Simulation summary

Crystal; Space group; System; Functional; Remark; Mean electron mass [m_e]
BaSrZrTiO6; F-43m; -; PW91; -; 0.59
rhombohedral La4Al3GaO12; R-3; -; PBE+D3(BJ); -; 1.12
CdCl2; R-3m; sheet, 3 layers; DFT-LDA; -; 0.36
rhombohedral Ga2LaYO6; R32; -; LAK; -; 0.53
tetragonal AlPO4; I-4; -; DFT (PBEsol); -; 0.55
tetragonal Sr4ZrSn3O12; P4/m; -; DFT (PBE); -; 0.40
trigonal Hf3Se5S; P31m; -; PBE+D3(BJ); -; 0.43
trigonal CdH2O2; P-3m1; two-dimensional crystal, 1 layer; DFT-LDA; -; 0.43
tetragonal Zn2SO; P4/mmm; -; revPBE; doubtful: the gap is so narrow that the bands may be inverted; 0.24
SnGeS4; -; two-dimensional crystal; SCAN; -; 0.42
monoclinic HfS3; P21/m; -; PBE+D3(BJ); -; 0.64
GeBiSbTe4; R3m; -; r2SCAN+rVV10; -; 0.11